K1 P2 Pt2 in C2/m, No. 12, (001) facet, same orientation, cut at a different position by DFT (r2SCAN) => surface energy 0.5 J/m²
Ti4CH3 in R-3m, No. 166, (01-18) facet by r2SCAN+rVV10 => surface energy 2.0 J/m²
BaPtCd in Pnma, (101) surface by DFT (r2SCAN) => surface energy 0.6 J/m²
Rh1 Si2 Sm2 in C2/m, No. 12, (20-1) facet by DFT (r2SCAN) => surface energy 0.9 J/m²
H1 K1 S1 Si1 in Pnma, No. 62, (101) facet by r2SCAN+rVV10 => surface energy 0.3 J/m²
In5 Sr1 Y4 in P4/mmm, No. 123, (001) facet, same orientation, cut at a different position by DFT-PBE => surface energy 0.8 J/m²
HfP2 in Pnma, (210) surface by DFT (r2SCAN) => surface energy 1.2 J/m²
Li1 Pt1 Sn1 Y1 in F-43m, No. 216, (100) facet by DFT (r2SCAN) (remark: may be polar) => surface energy 1.2 J/m²
La1 O4 Pa1 in P4/mmm, No. 123, (100) facet by r2SCAN+rVV10 => surface energy 1.1 J/m²
L10 CuAu, (102) facet by DFT (r2SCAN) => surface energy 1.3 J/m²
Ca1 Hf1 Pd2 in P4/mmm, No. 123, (001) facet, same orientation, cut at a different position by DFT (r2SCAN) => surface energy 1.3 J/m²
Ca2Pb in Pnma, (001) surface by rev-vdW-DF2 => surface energy 0.7 J/m²
Ba1 O6 Pb1 Ti2 in Amm2, No. 38, (100) facet by r2SCAN+rVV10 => surface energy 1.2 J/m²
Cs2 Pt7 in P6/m, No. 175, (0001) facet, same orientation, cut at a different position by DFT (r2SCAN) => surface energy 0.6 J/m²
Cd1 S4 Sc2 in Fd-3m, No. 227, (111) facet by r2SCAN+rVV10 => surface energy 1.0 J/m²
L12 Pt3Pb in Pm-3m, No. 221, (111) facet by DFT (r2SCAN) => surface energy 1.1 J/m²